- RhYLa2O6 (P21/c), antisite rhodium on the yttrium sublattice (RhY), growth conditions most conducive to defect formation: r2SCAN with HSE06 band edges (remark: further charges may be stable) formation energy with Fermi level in mid gap 0.05 eV
- GaZn2PN4 (I-4), lithium on the zinc site (LiZn), 2c site at fractional coordinates (0, 0.5, 0.25), chemical potentials from the compound's predicted decomposition products: r2SCAN with HSE06 band edges (remark: further charges may be stable) formation energy with Fermi level in mid gap 0.81 eV
- Cu2GeS3 (copper germanium sulfide) (Imm2), vacancy on the germanium sublattice (VGe), growth conditions most conducive to defect formation: r2SCAN with HSE06 band edges (remark: further charges may be stable) formation energy with Fermi level in mid gap 2.73 eV
- NbGaSr2O6 (I4/m), lanthanum on the strontium site (LaSr), growth conditions most conducive to defect formation: r2SCAN with HSE06 band edges (remark: further charges may be stable) formation energy with Fermi level in mid gap -0.95 eV